{"formula": "Zn4SeS3", "sg": "P-43m", "case": "P on S's site, an ordered alloy, in the growth that favours it most, with chemical potentials relative to the elements of -0.4 eV for P and -1.77 eV for S", "xc": "r²SCAN with HSE06 band edges + a polaron self-interaction correction", "remark": "not checked against measurements", "defect formation energy of the 0 charge state for E_F at the valence band edge [eV]": 1.19}